OsAlO4 in No. 14 by DFT (PBEsol) => mean distance from the Os site to its 6 nearest neighbours 1.938 Å
Ga3NAs2 in No. 156, under an applied pressure of 1.5 GPa by DFT (r2SCAN) => density of states within about 0.2 eV of the Fermi level 0.079 states/eV per atom
Ca2BiSbO6 in No. 148 by hybrid DFT (HSE06) => calculated band gap 3.76 eV
chalcopyrite CuAlS2, under biaxial strain of +3% in the (110) plane by DFT (LDA) (remark: doubtful: the result may owe much to the strain of another method's geometry) => calculated smallest direct gap 1.427 eV; vs expt.: unstrained CuAlS2 (I-42d): band gap 3.45 eV
CaMgTe2 in No. 166 by LMBJ => electron effective mass 0.41 electron masses
Rb2K3NaO2Te in No. 25 by SevenNet-0 (machine-learned potential) => bulk modulus 18 GPa
B5P2AsBi2 in No. 5, under an applied pressure of 10 GPa by DFT (LDA) => volume 13.6 Å³ per atom
TiCu2 in Fd-3m by SevenNet-l3i5 (machine-learned potential) (remark: without LO-TO splitting) => highest zone-center phonon 375 cm⁻¹
Cu5Ag in P-6m2 by EAM (force field) => volume 13.1 Å³ per atom
CaMnF6 in R-3, -1.5% uniaxial strain along [0001] by hybrid DFT (HSE06) (remark: without LO-TO splitting) => highest zone-center phonon 655 cm⁻¹
CaZnSn in F-43m by PET-MAD-S 1.6 (machine-learned potential) => longitudinal speed of sound in a polycrystal 4.068 km/s, transverse speed of sound in a polycrystal 2.369 km/s, elastic Debye temperature 268.9 K
Ca3SiF2 in No. 63 by hybrid DFT (HSE06) => bulk modulus 46 GPa
MgZn3Se4 in P-43m by hybrid DFT (HSE06) => calculated band gap 2.60 eV
MgHg3SeTe3 in No. 160, under biaxial strain of -1.6% in the (0001) plane by PET-OMat-S (machine-learned potential) => energy relative to the unstrained cell 3.931 meV/atom, mean in-plane stress, positive in tension -1.131 GPa
MoSi2-type Ti2Pd by hybrid DFT (HSE06) => calculated band gap 0.00 eV
CdCN2 in I-4m2 by hybrid DFT (HSE06) => calculated band gap 3.33 eV